Simulation summary

Co6PtGe4 (space group P3m1); r2SCAN meta-GGA; net moment 0.6 μB/atom
Ir4Fe11Mn (space group Pm-3m, No. 221), (001) plane strained biaxially by -1.6%; OFR2; net moment 2.2 μB/atom
IrCs4S4 (space group C2/m, No. 12); PBEsol+SOC (remark: not the ground state); net moment 0.3 μB/atom
GaMn2Nb (space group Fm-3m, No. 225); DFT (PBEsol); net moment 0.5 μB/atom